Compound; Case; Theory; Remark; Total-energy difference E − E(polar) [meV per 5-atom cell]
single-layer Al2O3 with an α-In2Se3-type structure; in a form that is polar, but stacked as AbBaC, on its own relaxed lattice; DFT (PBEsol); not checked against measurements; 7.09
AlInSeTe2 in a single α-In2Se3-type layer with bottom-up stacking Te, Al, Se, In, Te; a polar form but with AbBaC stacking, lattice not re-relaxed but taken from the polar form, the one with its fourfold metal below; DFT-LDA; "not checked against measurements; the gap closes away from the polar form, so it's sensitive to the k-mesh"; 14.10